DFT results

monoclinic zinc lead mercury sulfide ZnPbHg<sub>6</sub>S<sub>8</sub> (Pm) / DFT-PBEsol / average nearest-neighbor distance at the 4-coordinate S site: 2.558 Å
MgCdS2 (Cm) / DFT-HSE06 / average nearest-neighbor distance at the 4-coordinate S site: 2.501 Å